Simulation summary

Co3O14P4 (No. 14) was studied in r²SCAN+U, where its density equals 3.57 g/cm³ and its energy above competing phases equals 42 meV/atom.

CrS4V2 (No. 12) was studied in r²SCAN, with independent particles, where its film's extinction coefficient k at 248 nm equals 1.80 and its film's refractive index n at 248 nm equals 2.41.

Within Boltzmann transport at a constant relaxation time (r²SCAN's bands fitted to HSE06's, with spin-orbit coupling), Bi2SnTe4 (No. 166) (temperature: 600, bands: hse06, doping: 20) is found to have a Seebeck coefficient with 10²⁰ electrons per cm³ at 600 K from the bands alone of -126 μV/K, a conductivity mass with 10²⁰ electrons per cm³ at 600 K of 0.31 mₑ, a complexity factor with 10²⁰ electrons per cm³ at 600 K of 2.7, a peak power factor with electrons at 600 K for 10 fs of 16.0 μW/(cm K²), a peak power factor with electrons at 600 K for 10 fs along the best axis of 41.3 μW/(cm K²) and a ratio of the best axis's peak power factor with electrons at 600 K to the worst axis's at that doping of 1.2.

the (104) Ni2ScSi2 surface (No. 139) (no spin) was studied in r²SCAN, where its surface energy equals 1.8 J/m2.

the (210) N2ZnZr surface (No. 33) was studied in r²SCAN (remark: may be polar), where its surface energy equals 1.7 J/m2.

Within r²SCAN, Ge4HfScZr4 (No. 83) is found to have a calculated band gap of 0.0 eV.

WRu3 (P63/mmc) was studied in r²SCAN, from the Fermi surface, where its mean plasma frequency equals 5.35 eV.

Within HSE06, Ca2NdO6Ta (No. 4) (remark: 4f levels left out) is found to have a calculated least direct gap of 6.13 eV.